At the r²SCAN level, the (01-12) surface plane of manganese aluminum chromium selenide (Mn2AlCr3Se8) (space group R-3m, #166) shows a surface formation energy of 0.68 J/m2. According to r²SCAN, the intermetallic Sc2RuZn3(10-11) surface (space group R-3m, #166) has a surface formation energy of 1.59 J/m2. At the r²SCAN level, the (0001) surface plane of bismuth telluride (Bi8Te3) (space group R-3m, #166) shows a surface formation energy of 0.10 J/m2. At the r²SCAN level, the intermetallic Ti3Zn2Al2(111) surface (space group Cmmm, #65) shows a surface formation energy of 1.70 J/m2.